formula	functional	remark	result
YCuS2(100) (Pnma) on Ga2O3(100) (C2/m)	r²SCAN+rVV10	-	W_sep 0.42 J m-2; shortest film–substrate distance 2.36 Å; interface dipole potential step ΔV 0.83 eV
As2Te3(001) (C2/m) covered by Ta4N5(100) (I4/m)	r²SCAN+rVV10 with HSE06 band edges	this method failed a lab check: a barrier's change between two metals on one substrate	E_c − E_F at the interface -0.03 eV; E_F − E_v at the interface 0.70 eV
P-3m1 CaMg2N2(0001) on P63/mmc YSF(0001)	r²SCAN+rVV10	-	W_sep 0.97 J m-2; shortest film–substrate distance 1.94 Å; interface dipole potential step ΔV -2.12 eV
CuAu(101) on GaN(10−10) (wurtzite structure)	r²SCAN+rVV10	-	film–substrate separation 2.24 Å
ScZr deposited on amorphous SiO2	r²SCAN	a learned potential made the glass	gate electrode EWF 3.521 eV; electrode work function (WF) after interface cleavage 3.078 eV; work per unit area to separate the interface without relaxation 3.495 J m-2
BeTe(001)–CoAl interface	r²SCAN	-	interfacial energy γ 1.12 J m-2
Si(110)–Hf2Si interface, with Ga segregated at the interface	r²SCAN with HSE06 band edges	this method failed its lab check	E_c − E_F at the interface 0.48 eV; E_F − E_v at the interface 0.64 eV
Sc3Pd on amorphous ZrO2	r²SCAN with HSE06 band edges	a learned potential made the glass; doubtful	E_F − E_v at the interface 4.326 eV
amorphous Dy0.7Zr0.3O1.41N0.16 on InSb	r²SCAN with hybrid band edges	a learned potential made the glass; this method failed its lab check; 4f levels left out	conduction band offset (CBO, barrier for electrons) 2.885 eV; valence band offset (VBO, barrier for holes) 1.721 eV
Pnma NaMgF3(010) on Pm-3m SrTiO3(100)	r²SCAN+rVV10 with HSE06 band edges	-	ΔE_v (NaMgF3 relative to SrTiO3) -4.21 eV; ΔE_c (NaMgF3 relative to SrTiO3) 2.06 eV
vertical MoSeS/Mo0.5W0.5S2 heterostructure of monolayers	HSE06 with r²SCAN's spin-orbit shift	-	calculated E_g(Mo0.5W0.5S2) 2.051 eV; calculated E_g(MoSeS) 1.938 eV
AlGaN2(000-1)–CaAg interface	r²SCAN with HSE06 band edges	this method failed its lab check	E_c − E_F at the interface 1.92 eV; E_F − E_v at the interface 2.26 eV